Calculated properties

[PBE0] AlNbO₄ (aluminum niobate) (Pbcn), (010) surface, 11.3 Å thin film: ionisation energy = 8.3 eV
[LDA] ordered Zr₀.₅Ti₀.₅O₂ (Pc), (010) surface, 5.0 Å thin film: ionisation energy = 8.1 eV
[optB88-vdW] ordered In₀.₅Al₀.₅Sb (P3m1), (112̄0) surface, 6.7 Å thin film: ionisation energy = 5.0 eV
[PBE] ordered As₂Se₀.₅S₂.₅, two-dimensional structure: ionisation energy = 5.6 eV